{"formula": "Ti₄SnBiN₂ (titanium tin bismuth nitride)", "sg": "#187", "case": "point defect As_Bi, 1 of 4 replaced", "xc": "MACE-MPA-0 (machine-learned potential)", "substitution energy [eV]": -1.27}
{"formula": "Ba-Sr-Mg compound Ba₃SrMg₈", "sg": "#160", "case": "point defect Li_Mg (site 4 of 4), 1 of 32 replaced", "xc": "HSE06", "density of states within about 0.4 eV of the Fermi level [states/eV per atom]": 0.763}
{"formula": "UOs₂Si₂ (uranium osmium silicide)", "sg": "#12", "case": "neutral point defect V_Os, 30-atom supercell", "xc": "SOGGA", "density of states within about 0.4 eV of the Fermi level [states/eV per atom]": 1.177, "net spin moment of the cell [μB]": 0.003, "largest spin moment on one atom [μB]": 1.417}
{"formula": "Sc-Ti-Ir compound ScTiIr", "sg": "#189", "case": "(101̄0) surface plane, d_slab = 3.8 Å", "xc": "HSE06", "computed band gap [eV]": 0.00}
{"formula": "Hf4Sb2AsP", "sg": "P-3m1", "case": "neutral As-on-P antisite, 32-atom cell", "xc": "HISS", "density of states within about 0.4 eV of the Fermi level [states/eV per atom]": 0.192}
{"formula": "PtCs₂Cl₂Br₂", "sg": "#25", "xc": "WC", "computed widest gap near the Fermi level [eV]": 1.817, "computed gap between filled and empty levels [eV]": 1.817}
{"formula": "ScGeTe₄", "sg": "#36", "case": "2D sheet, number of layers: 1", "xc": "r2SCAN+rVV10", "formation energy [eV/atom]": -0.48}
{"formula": "Ti2NbVPt12", "sg": "I4/mmm", "xc": "PBEsol", "net magnetic moment [μB/atom]": 0.14}
{"formula": "Mg-Cu-Ga compound Mg₂Cu₅Ga₄", "sg": "#69", "case": "neutral point defect Cu_Mg, 33-atom supercell", "xc": "LDA", "density of states within about 0.4 eV of the Fermi level [states/eV per atom]": 0.279}
{"formula": "Ti₂NiAs (titanium nickel arsenide)", "sg": "#11", "case": "(100) surface plane, d_slab = 9.3 Å", "xc": "HSE06", "density of states within about 0.2 eV of the Fermi level [states/eV per atom]": 0.585}
{"formula": "VSn₂Pt₂Se₁₀ (vanadium tin platinum selenide)", "sg": "#164", "case": "neutral vanadium on the Pt site, 45-atom supercell", "xc": "PBEsol+DMFT", "largest lasting moment of a d shell in the paramagnet [μB]": 1.806, "largest instantaneous moment of a d shell [μB]": 2.325}
{"formula": "Rb₂TeO₂F₄", "case": "(110)-oriented film, ~10 Å thick ({10-10} of the parent hexagonal lattice), outermost Rb replaced by Cs", "xc": "PBEsol", "ionization energy [eV]": 5.42}
{"formula": "Zn₂GeSiN₄", "sg": "#6", "xc": "DSH", "computed widest gap near the Fermi level [eV]": 2.629, "computed gap between filled and empty levels [eV]": 2.629}
{"formula": "CaIrAl4Si2", "sg": "P4/mmm", "case": "neutral Ir-on-Al antisite, 32-atom cell, from the pure elements", "xc": "r2SCAN", "formation energy [eV]": 0.10}
{"formula": "Hf₄ZnInN₂ (hafnium zinc indium nitride)", "sg": "#187", "case": "neutral point defect Hf_Zn, 32-atom supercell", "xc": "LDA", "density of states within about 0.4 eV of the Fermi level [states/eV per atom]": 0.458}
{"formula": "VW5Mo6", "sg": "Immm", "case": "(001) surface, 19.9 Å film", "xc": "BLYP", "remark": "doubtful: it includes the strain energy of another functional's geometry", "surface energy [J/m2]": 2.40}
{"formula": "CdAg₂SiS₂Se₂", "sg": "#1", "xc": "r2SCAN", "mean electron effective mass [m_e]": 0.17}
{"formula": "MgAu6Ge", "sg": "P4/mmm", "case": "As substituting for Ge, 1 in 4", "xc": "HSE06", "substitution energy [eV]": 0.05}
{"formula": "La-Pt-Zn-Al compound La₂Pt₄Zn₃Al", "sg": "#115", "case": "neutral point defect La_Pt (site 2 of 3), 30-atom supercell", "xc": "PBEsol", "density of states within about 0.4 eV of the Fermi level [states/eV per atom]": 0.621}
{"formula": "In5GaSe3S3", "sg": "P3m1", "case": "Pb substituting for Ga, 1 in 4", "xc": "SOGGA", "remark": "doubtful: the moment doesn't fit the electron count, so bands are partly filled on this k-mesh", "net spin moment of the cell [μB]": 0.653, "largest spin moment on one atom [μB]": 0.080}
{"formula": "GdNiZn", "sg": "P31m", "case": "Al substituting for Ni (9-fold site), 1 in 9", "xc": "HSEsol", "density of states within about 0.4 eV of the Fermi level [states/eV per atom]": 0.528, "spin polarisation near the Fermi level [%]": 6.35, "net spin moment of the cell [μB]": 66.52, "largest spin moment on one atom [μB]": 7.167}
{"formula": "Pd-In compound Pd₃In", "sg": "#194", "xc": "HSE12", "density of states within about 0.2 eV of the Fermi level [states/eV per atom]": 0.271}
{"formula": "Ti2Sn2SSe7", "sg": "Cm", "case": "sheet, 1 layer", "xc": "rVV10", "remark": "doubtful", "work function [eV]": 5.88}
{"formula": "(010) Cd₃S₂Se surface", "sg": "#9", "case": "d_slab = 3.6 Å", "xc": "HSEsol", "computed band gap [eV]": 2.82}
{"formula": "CsLaSnF₆ (cesium lanthanum tin fluoride)", "sg": "#150", "xc": "PET-MAD-S 1.6 (machine-learned potential)", "elastic constant C44 [GPa]": 16.36, "highest zone-centre vibration of the computed cell [cm⁻¹]": 407.1, "Poisson's ratio (Hill average)": 0.334, "longitudinal speed of sound in a polycrystal [km/s]": 3.665, "transverse speed of sound in a polycrystal [km/s]": 1.831, "elastic Debye temperature [K]": 235.4}
{"formula": "Sn₃S₄Se₂", "case": "neutral point defect V_Se in a sheet, 36-atom supercell", "xc": "r2SCAN", "height between the outermost atoms [Å]": 3.181, "mean outward shift of the defect site's first shell of neighbours [Å]": 0.256, "largest shift of a host atom [Å]": 0.260}
{"formula": "FePd7", "sg": "Fm-3m", "case": "neutral N interstitial, 32-atom cell, Fe-rich", "xc": "HSE06", "remark": "doubtful: it includes the strain energy of another functional's geometry", "formation energy [eV]": 2.14}
{"formula": "CaY8", "sg": "I4/mmm", "case": "(110) surface, 7.5 Å film", "xc": "r2SCAN+SOC", "remark": "doubtful: it includes the strain energy of another functional's geometry", "surface energy [J/m2]": 1.08}
{"formula": "(100) HgAg₂GeSe₄ surface", "sg": "#121", "case": "d_slab = 5.9 Å", "xc": "HSE06", "remark": "doubtful: it includes the strain energy of another functional's geometry", "surface energy [J/m2]": 0.35}
{"formula": "Sr₇H₁₂Cl₂", "sg": "#174", "xc": "DD-RSH-CAM", "computed widest gap near the Fermi level [eV]": 5.863, "computed gap between filled and empty levels [eV]": 5.863}
{"formula": "W-Mo-Ni compound W₃Mo₃Ni₂", "sg": "#99", "case": "neutral point defect Ni_Mo (next to 6 Mo, 4 Ni and 2 W), 32-atom supercell", "xc": "r2SCAN", "density of states within about 0.4 eV of the Fermi level [states/eV per atom]": 0.815}
{"formula": "Al₃InPAs₃", "sg": "#156", "case": "neutral point defect V_As (site 2 of 3), 32-atom supercell", "xc": "r2SCAN", "mean outward shift of the defect site's first shell of neighbours [Å]": -0.160, "largest shift of a host atom [Å]": 0.402}